crystal; method; remark; result
Pm-3m HfRu(110) on P42/mnm ZnF2(110), fit 4; r2SCAN+rVV10 with HSE06 band edges; this method failed a lab check: a barrier's change between two metals on one substrate; "electron injection barrier 0.839 eV; hole injection barrier 5.31 eV"
Cu(001) deposited on MgO(110) (rock salt structure); r2SCAN+rVV10 with HSE06 band edges; -; electron injection barrier 3.08 eV
GaN–amorphous Al0.5Ga0.5O0.91N0.39 interface; r2SCAN with hybrid band edges; "a learned potential made the glass; this method failed a lab check: barrier for electrons"; conduction-band edge of Al0.5Ga0.5O0.91N0.39 above that of GaN 1.02 eV
fcc Al(110)/orthorhombic MgGeN2(010) Schottky contact, fit 2; r2SCAN+rVV10 with HSE06 band edges; this method failed a lab check: a barrier's change between two metals on one substrate; "electron injection barrier 1.33 eV; hole injection barrier 2.84 eV"